Within DFT-r2SCAN, a Zn atom (with a share of the trapped electrons; neighbours O at 1.95, 1.98 and 2.03 Å; nearest metal Zn at 2.48 Å; 2.08 Å from the defect) at an O vacancy (charge 0; the missing O was bonded to 1 Ga and 3 Zn; nearest metals Zn at 1.4 Å, Zn at 1.8 Å, Zn at 2.1 Å, Ga at 2.2 Å and Ga at 3.5 Å) in amorphous Ga-Zn oxide (Ga:Zn = 1:1) (remark: such values missed their lab check; a learned potential made the glass) is found to have a ⁶⁷Zn quadrupolar coupling constant C_Q of 23.1 MHz and an EFG asymmetry parameter η of 0.62.
Within LAK with a full core hole on r2SCAN geometries, an O atom (neighbours In at 2.05 Å (which has 4 O), Ga at 2.16 Å (5 O), In at 2.19 Å (5 O), In at 2.53 Å (6 O)) in amorphous In-Ga oxide (In:Ga = 2:1) (defect-free, quenched sample 6, 1 eV broadening, energy scale calibrated to ZnO's measured peak) (remark: not checked against measurements; a learned potential made the glass) is found to have an O K-edge σ_abs at peak 1 of 3 of 1.01 Mb, a σ_abs at O K-edge peak 2 of 3 of 0.75 Mb and an absolute height of the 3rd of 3 oxygen K-edge absorption peaks of 0.57 Mb.
As on Ga's site near the interface of HfO2 on GaAs(110) (1.1 Å into the GaAs from interface 2, the lower (110) face of GaAs against HfO2, at a site bonded to 3 As + 1 O) was studied in DFT-HSE06 (remark: one site in one model; this method missed its lab check; includes rebonding), where its configuration-coordinate difference ΔQ between the +2 and 0 charge states equals 17.2 amu^½ Å.
A P antisite on the In site paired with substitutional Mg on the In site in zinc-blende indium(III) phosphide (space group F4̄3m) (charge 0, spin 1/2, about C1 symmetry, nucleus: Mg with 4 P at 2.50 to 2.64 Å, part of the defect, 4.78 Å from the atom with the most spin) was studied in DFT-HSE06 (remark: the isotropic part lacks core polarization), where its ²⁵Mg HFC principal component A_ii (smallest in magnitude) equals 0.28 MHz, its intermediate-magnitude principal value of the ²⁵Mg hyperfine tensor equals 0.35 MHz and its ²⁵Mg HFC principal component A_ii (largest in magnitude) equals 0.38 MHz.
Within r2SCAN+rVV10, the Ir(111)/Pca2_1-Hf₀.₅Zr₀.₅O₂(111)/Ir(111) junction in short circuit (6 cation planes thick, ordered alloy, fcc Ir strained to fit the film, abrupt single-domain model, polarization counted from cubic fluorite, with 1/2 O removed and 1/2 F added for each outermost cation at its top interface, polarized toward the top interface, at the interface that the polarization points toward) (remark: not checked against measurements) is found to have a Δz_max of the film's O beyond its outermost cations of 0.73 Å.
A Ti atom (bonded to 4 N, and to 2 O of the surface) of intact adsorbed Ti(NMe2)4 on clean m-ZrO₂(1̄11) (adsorbed at a surface density of 0.75 × 10¹⁴ per cm²) was studied in PBEsol ΔSCF on r2SCAN+rVV10 geometries (remark: its lab check passed, but had no case like this; its calibration, in a metal, may not carry over; less sure for a transition metal in a compound), where its Ti 2p3/2 BE (vs. E_vac of the adsorbate-free surface, one-point calibration to experiment) equals 461.13 eV.
Within TASK, interstitial hydrogen near the interface between SiO₂ and Ge(001) (on the a-SiO₂ side, 5.6 Å from interface 2, bonds: 1 O at charge +1, 1 Si at charge -1) (remark: one site in one model; shallow levels aren't counted; its depth differs with its charge) is found to have an equilibrium charge state at E_F = E_VBM of Ge of 1 e and a thermodynamically stable charge state for E_F at the Ge CBM of -1 e.
A C atom (in C2H5; bonded to 3 H and C) of reacted GaEt3 (split into C4H10Ga (on Ge) and C2H5 (on Ge)) on clean (100) surface of germanium with p(2×2) ordering of buckled dimers (adsorbed at a surface density of 0.78 × 10¹⁴ per cm²) was studied in r2SCAN+rVV10 (remark: other products may be lower), where its internuclear distance of the carbon-hydrogen bond equals 1.09 Å, its C-C bond distance equals 1.52 Å and its height above the topmost non-hydrogen atom of the adsorbate-free surface equals 1.2 Å.